With DFT-r2SCAN, we obtain for an indium-for-tin substitution (In(Sn)) in SnSiO₄ in Cmmm, no. 65 (1 of 4 replaced) a substitutional energy of 2.10 eV.
With MACE-MPA-0 (machine-learned potential), we obtain for a cobalt-for-vanadium substitution (Co(V)) in MoVN₂ in P6₃/mmc, no. 194 (1 of 8 replaced) a substitutional energy of 2.01 eV.
Calculations on a magnesium-for-scandium substitution (Mg(Sc)) in AlGa₂ScO₆ in R3, no. 146 (1 of 4 replaced) with DFT-PBE yield a length of lattice vector a of 5.080 angstrom, a unit-cell parameter c of 13.56 angstrom, a ⟨dNN⟩ (dopant site, 6-fold coordination) of 2.111 angstrom and an atomic volume change ΔΩ/Ω0 of -0.524 %.
Calculations on cesium calcium tribromide (CsCaBr₃) in P6₃/mmc, no. 194 with DFT (LDA) (remark: doubtful: it includes the strain energy of another functional's geometry) yield a ΔEf of -2.31 eV per atom.
Calculations on a nanosheet of PbAl₂GeI₂ with DFT-PBEsol (remark: doubtful) yield an electron work function of 4.02 eV.
Calculations on the (001) surface of GaScO3 in C2/m (11.7 Å film) with MACE-MPA-0 (machine-learned potential) yield a γ_surf of 1.44 J/m².
Calculations on a nanosheet of TiZr₂Se₆ with DFT-HSE06 yield a VBM depth below vacuum of 5.92 eV.
Calculations on Al₅P₃As₂ in R3m, no. 160 with PET-OMAD-S+D3(BJ) (machine-learned potential) yield a wavenumber of the lowest-lying optical phonon at the Brillouin zone centre (negative if imaginary) of 50.85 cm⁻¹.
With DFT-PBE, we obtain for SnHfGeSi₃N₈ in Pm, no. 6 a density of 5.185 g/cm³, a mean nearest-neighbour distance of 1.802 angstrom, a length of lattice vector a of 8.117 angstrom, a cell length b of 3.107 angstrom, a unit-cell parameter c of 8.131 angstrom and a lattice angle β of the conventional cell of 117.9 °.
With PET-OMat-S+D3(BJ) (machine-learned potential), we obtain for the (110) surface of gallium(III) antimonide (GaSb) (17.6-Å-thick slab) a γ_surf of 0.66 J/m².
With PET-OMat-S (machine-learned potential), we obtain for Ga₆P₂NAs₃ in P31m, no. 157 a mean atomic volume of 20.4 Å³ per atom.
With DFT-r2SCAN, we obtain for a bromine-for-selenium substitution (Br(Se)) (site 2 of 4) in Hg₃Cd₃S₂Se₄ in P3m1, no. 156 (1 of 12 replaced) a computed HOMO-LUMO energy gap ΔEHL of 0.000 eV.